Computed values

Crystal	System	Functional	Result
second intermediate in the aqueous cleavage of the Si-O bond of Si(CH3)2(OH)-OSi(OH)3 (a cluster model of a low-k organosilicate) by water	3 further explicit waters, in pure water, associative path; at this point: adduct	B3LYP-D4/C-PCM	r(Si–O_leaving) 1.792 Å
the first transition state in the aqueous cleavage of the Si-O bond of Si(OSiH3)2(OH)-OSiH3 (a cluster model of SiO2) by H2O2 (keeping its O-O bond)	3 further explicit waters, etchant at 1 mol/L, associative path; at this point: Si-O forms and H transfer	B3LYP-D4/C-PCM	r(Si–O_leaving) 1.718 Å; absolute value of the imaginary frequency 324 cm^-1; interatomic distance r(Si-O) for the developing bond 1.937 Å; angle of the bond being formed to the leaving-group bond 176 degrees
product complex of the vapor-phase ligand redistribution Nb(CH₃O)₅ + SiH₂Cl₂ → Nb(CH₃O)₄Cl + SiH₂ClOCH₃	singlet state	ωB97X-D3(BJ)	Si-O internuclear distance for the bond formed in going from reactants to products 1.73 Å; Mayer bond order of the new Si–O bond made by the reaction 0.78
the third transition state in the aqueous cleavage of the Si-O bond of Si(OH)3-OSiH3 (a cluster model of SiO2) by HF with H3PO4	3 further explicit waters, etchant at 1 mol/L, its parts already together, associative path; at this point: Si-O breaks	B3LYP-D4/C-PCM	r(Si–O_leaving) 2.543 Å; absolute value of the imaginary frequency 76 cm^-1
first intermediate in the aqueous cleavage of the Si-O bond of Si(OH)2F-OSiH3 (a cluster model of SiO2) by acid hydrolysis with H3O⁺	2 further explicit waters, etchant at 1 mol/L, associative path; at this point: adduct	B3LYP-D4/C-PCM	r(Si–O_leaving) 1.850 Å
the third transition state in the aqueous cleavage of the Si-O bond of SiF3-OSiH3 (a cluster model of SiO2) by water (helped by ethylenediamine)	3 further explicit waters, etchant at 1 mol/L, associative path; at this point: Si-O breaks and H transfer	B3LYP-D4/C-PCM	r(Si–O_leaving) 2.456 Å; absolute value of the imaginary frequency 76 cm^-1
first transition state in the aqueous cleavage of the Si-O bond of Si(OSiH3)F2-OSiH3 (a cluster model of SiO2) by HF2⁻ with NH4⁺	3 further explicit waters, etchant at 1 mol/L, its parts already together, associative path; at this point: Si-F forms	B3LYP-D4/C-PCM	r(Si–O_leaving) 1.612 Å; absolute value of the imaginary frequency 155 cm^-1; interatomic distance r(Si-F) for the developing bond 2.277 Å; angle of the bond being formed to the leaving-group bond 82 degrees
intermediate of the Si(OH)₃-OSiH₃ + F⁻ reaction (Si–O cleavage, aqueous, SiO₂ cluster model)	2 further explicit waters, etchant at 1 mol/L, associative path; at this point: adduct	B3LYP-D4/C-PCM	r(Si–O_leaving) 1.745 Å; length of the new Si-F bond 1.766 Å; angle between the newly formed bond and the leaving-group bond 179 degrees